1. SrGaSi in P-6m2, (11-20) surface, 10.4 Å film: HSE12s (remark: doubtful: it includes the strain energy of another functional's geometry) surface energy 0.86 J m-2
2. Ru6Ta5Zr(0 0 1) surface in P2/m, No. 10, film thickness 20.4 Å: r2SCAN+SOC (remark: doubtful: it includes the strain energy of another functional's geometry) surface energy 2.33 J m-2
3. Ni4Pt3(11-20) surface in R3m, No. 160, film thickness 6.6 Å: PBEsol surface energy 2.33 J m-2
4. ZnCd2Se3(1 1 0) surface in Cmc21, No. 36, film thickness 8.2 Å: GAM (remark: doubtful: it includes the strain energy of another functional's geometry) surface energy 0.23 J m-2
5. Sr3Cu2Ge3 in Cmcm, (010) surface, 11.4 Å film: r²SCAN surface energy 0.77 J m-2
6. Ga4AlSb5 in I-4m2, (100) surface, 4.3 Å film: LDA (remark: doubtful: it includes the strain energy of another functional's geometry) surface energy 0.55 J m-2
7. Zn8PdCa3(1 0 0) surface in C2/m, No. 12, film thickness 4.4 Å: HSE06 (remark: doubtful: it includes the strain energy of another functional's geometry) surface energy 0.81 J m-2
8. GaZn8Ni6(10-11) surface in R-3, No. 148, film thickness 11.1 Å: SOGGA (remark: doubtful: it includes the strain energy of another functional's geometry) surface energy 1.66 J m-2
9. SnZrScC(11-20) surface in P-6m2, No. 187, film thickness 8.3 Å: r2SCAN+D3(BJ)-ATM surface energy 2.05 J m-2
10. CaYAuGe in F-43m, (110) surface, 5.0 Å film: HSE06 (remark: doubtful: it includes the strain energy of another functional's geometry) surface energy 0.71 J m-2
11. La2Pd2O5 in P42/m, (101) surface, 8.5 Å film: WC (remark: doubtful: it includes the strain energy of another functional's geometry) surface energy 1.38 J m-2
12. FePt2Ni8 in C2/m, (100) surface, 18.5 Å film: r²SCAN surface energy 2.35 J m-2
13. PtTe5(1 0 0) surface in P2/m, No. 10, film thickness 20.4 Å: r2SCAN+SOC (remark: doubtful: it includes the strain energy of another functional's geometry) surface energy 0.23 J m-2
14. NiRhRu4(11-20) surface in P3m1, No. 156, film thickness 6.7 Å: PET-OMat-S (machine-learned potential) surface energy 2.86 J m-2
15. Pd5Au4Bi in P4/mmm, (110) surface, 7.1 Å film: r²SCAN (remark: doubtful: the cells may differ in a second way, such as a distortion that only some of them made, so their differences needn't come from the stated change) surface energy 1.00 J m-2
16. GaNiRuMg(1 1 0) surface in F-43m, No. 216, film thickness 4.2 Å: r²SCAN surface energy 1.53 J m-2
17. SrGeF6 in R-3m, (11-20) surface, 7.1 Å film: r²SCAN surface energy 0.25 J m-2
18. ordered Cd0.25Zn0.75Te(0 1 0) surface in Cm, No. 8, film thickness 8.7 Å: PBEsol surface energy 0.29 J m-2
19. ordered PdIn0.5Al0.5(1 1 0) surface in P4/mmm, No. 123, film thickness 4.3 Å: PET-OMat-S (machine-learned potential) surface energy 0.98 J m-2
20. Ni3Co4(0001) surface in P63/m, No. 176, film thickness 4.0 Å: HSEsol (remark: doubtful: it includes the strain energy of another functional's geometry) surface energy 1.96 J m-2
21. Sc4Zn in I4/mmm, (101) surface, 6.4 Å film: PET-OMat-S (machine-learned potential) surface energy 1.15 J m-2
22. Pt4La4Sr(1 0 0) surface in I4/m, No. 87, film thickness 9.5 Å: r²SCAN surface energy 0.72 J m-2
23. MnP-type RhSb(0 0 1) surface, film thickness 12.6 Å: HSE06 (remark: doubtful: it includes the strain energy of another functional's geometry) surface energy 1.09 J m-2
24. WHfO4(1 1 0) surface in I41md, No. 109, film thickness 9.6 Å: PET-OMat-S (machine-learned potential) surface energy 1.38 J m-2